Calculated properties

When a freestanding 0.7-nm-thick (001)-oriented thin film of Pt₂Si (I4/mmm) (5 atomic layers, both faces Si-terminated, 300 K, current along [110]) is calculated with PBEsol on rescaled r2SCAN geometries (remark: not checked against measurements), the ballistic conductance per unit width at E − E_F = -0.2 eV is 4.96 G₀/nm, the ballistic conductance per unit width at E − E_F = -0.1 eV is 6.41 G₀/nm, the ballistic conductance per unit width at E − E_F = +0.1 eV is 6.10 G₀/nm and the ballistic conductance per unit width at E − E_F = +0.2 eV is 6.09 G₀/nm.
When a free-standing 1.19 nm thick (101) film of MoSi2 (I4/mmm) (12 atomic layers, both faces Si-terminated and cut 0.99 Å above the next Mo layer, with 7.4 H atoms/nm² adsorbed in an ordered layer on the top face, 300 K, current along [010]) is calculated with PBEsol on rescaled r2SCAN geometries (remark: not checked against measurements), the Sharvin conductance per unit width is 5.24 G₀/nm, the specific ballistic conductance G_b/A is 0.343 ×10¹⁵ S/m², the ballistic conductance per unit area relative to bulk is 2.92, the ratio of electrical conductivity to that of the bulk for a common constant relaxation time is 1.86 and the ballistic conductance relative to the clean film along the same crystal direction is 0.692.
When a freestanding 1.85-nm-thick (111)-oriented thin film of TiAl (P4/mmm) (indices of the four-atom cell, 8 atomic layers, 300 K, current along [11-2]) is calculated with PBEsol on rescaled r2SCAN geometries (remark: not checked against measurements; a lower magnetic state may have been missed; functionals differ widely on its moments), the ballistic conductance per unit width at E − E_F = -0.2 eV is 12.2 G₀/nm, the ballistic conductance per unit width at E − E_F = -0.1 eV is 12.2 G₀/nm, the ballistic conductance per unit width at E − E_F = +0.1 eV is 11.8 G₀/nm and the ballistic conductance per unit width at E − E_F = +0.2 eV is 11.5 G₀/nm.
When a freestanding 1.08-nm-thick (0001)-oriented thin film of Os (P6₃/mmc) (5 atomic layers, with 7.7 N atoms/nm² adsorbed in an ordered layer on the top face, 300 K, current along [11-20]) is calculated with RPBE on rescaled r2SCAN geometries (remark: not checked against measurements), the Sharvin conductance per unit width is 15.1 G₀/nm, the specific ballistic conductance G_b/A is 1.08 ×10¹⁵ S/m², the ballistic conductance per unit area relative to bulk is 0.920, the ratio of electrical conductivity to that of the bulk for a common constant relaxation time is 0.604 and the ballistic conductance relative to the clean film along the same crystal direction is 0.691.
When a free-standing 1.91 nm thick (110) film of ScAl (Pm-3m) (8 atomic layers, 300 K, current along [1-10]) is calculated with r2SCAN meta-GGA (remark: not checked against measurements), the Sharvin conductance per unit width is 9.65 G₀/nm, the specific ballistic conductance G_b/A is 0.392 ×10¹⁵ S/m², the ballistic conductance per unit area relative to bulk is 1.01 and the ratio of electrical conductivity to that of the bulk for a common constant relaxation time is 0.766.
When a free-standing 1.07 nm thick (100) film of Al2Sc (Fd-3m) (11 atomic layers, both faces Al-terminated, 300 K, current along the more conductive in-plane <110> axis) is calculated with r2SCAN meta-GGA (remark: not checked against measurements), the Sharvin conductance per unit width is 4.74 G₀/nm, the specific ballistic conductance G_b/A is 0.343 ×10¹⁵ S/m², the ballistic conductance per unit area relative to bulk is 0.630 and the ratio of electrical conductivity to that of the bulk for a common constant relaxation time is 0.373.
We ran PBEsol + non-self-consistent spin-orbit coupling on a freestanding 1.13-nm-thick (111)-oriented thin film of Pt (Fm3̄m) (5 atomic layers, with 7.5 F atoms/nm² adsorbed in an ordered layer on the top face, 300 K, current along [10-1]) (remark: not checked against measurements) and found that its ballistic conductance per unit width at E − E_F = -0.2 eV is 18.8 G₀/nm, its ballistic conductance per unit width at E − E_F = -0.1 eV is 19.8 G₀/nm, its ballistic conductance per unit width at E − E_F = +0.1 eV is 15.5 G₀/nm and its ballistic conductance per unit width at E − E_F = +0.2 eV is 13.8 G₀/nm.
When a freestanding 3.02-nm-thick (0001)-oriented thin film of MoP (P6̄m2) (19 atomic layers, both faces Mo-terminated, with 5.5 N atoms/nm² adsorbed in an ordered layer on the top face, 300 K, current along [11-20]) is calculated with PBEsol on rescaled r2SCAN geometries (remark: not checked against measurements), the ballistic conductance per unit width at E − E_F = -0.2 eV is 19.7 G₀/nm, the ballistic conductance per unit width at E − E_F = -0.1 eV is 20.4 G₀/nm, the ballistic conductance per unit width at E − E_F = +0.1 eV is 19.3 G₀/nm and the ballistic conductance per unit width at E − E_F = +0.2 eV is 18.3 G₀/nm.
When a freestanding 1.32-nm-thick (110)-oriented thin film of Os₂Al₃ (I4/mmm) (6 atomic layers, 300 K, current along [1-1-1]) is calculated with r2SCAN meta-GGA (remark: not checked against measurements), the ballistic conductance per unit width at E − E_F = -0.2 eV is 7.77 G₀/nm, the ballistic conductance per unit width at E − E_F = -0.1 eV is 7.86 G₀/nm, the ballistic conductance per unit width at E − E_F = +0.1 eV is 5.74 G₀/nm and the ballistic conductance per unit width at E − E_F = +0.2 eV is 5.25 G₀/nm.
We ran PBEsol + non-self-consistent spin-orbit coupling on rescaled r2SCAN geometries on a freestanding 0.68-nm-thick (112)-oriented thin film of NbAs (I4₁md) (6 atomic layers, unlike faces with the top one Nb-terminated, with 3.2 O atoms/nm² adsorbed in an ordered layer on the top face, 300 K, current along [1-10]) (remark: not checked against measurements; functionals differ widely on its moments) and found that its Sharvin conductance per unit width is 1.70 G₀/nm, its specific ballistic conductance G_b/A is 0.196 ×10¹⁵ S/m², its ballistic conductance per unit area relative to bulk is 3.74 and its ratio of electrical conductivity to that of the bulk for a common constant relaxation time is 1.16.
We ran PBEsol + non-self-consistent spin-orbit coupling on rescaled r2SCAN geometries on a freestanding 5.38-nm-thick (001)-oriented thin film of Al₃Zr (I4/mmm) (D023 structure, 37 atomic layers, both faces Al-terminated and cut 2.14 Å above the next Al/Zr layer, 300 K, current along [010]) (remark: not checked against measurements) and found that its ballistic conductance per unit width at E − E_F = -0.2 eV is 28.2 G₀/nm, its ballistic conductance per unit width at E − E_F = -0.1 eV is 29.7 G₀/nm, its ballistic conductance per unit width at E − E_F = +0.1 eV is 31.6 G₀/nm and its ballistic conductance per unit width at E − E_F = +0.2 eV is 32.1 G₀/nm.